Computed values

compound	system	functional	closest lithium–sulfur distance, charge state +1 [Å]	off-center displacement of Li (charge state +1) [Å]
hexagonal CdS	lithium-for-cadmium substitution	DD-RSH-CAM	2.29	0.46